Calculated properties

Mg4PtZnGe2 [P-6m2] | r2SCAN+SOC | volume per atom: 18.3 Å3/atom
BiSb3SeTe5 [Pm], on the lattice of InSb3SeTe5 | rVV10 | lowest q = 0 optical phonon frequency ν_opt (minus sign if imaginary): 38.57 cm-1
Mo2RuNi [I4/mmm] | revTPSS | density of electronic states g(E) within roughly 0.2 eV on either side of the Fermi level: 0.528 states/eV per atom | Fermi velocity averaged over the Fermi surface: 6.349 10⁵ m/s | relative energy vs. the P4/mmm polymorph: 11.63 meV atom⁻¹
RbBaSb [P6_3/mmc] | MVS | hole effective mass mh* harmonically averaged over directions: 0.227 mₑ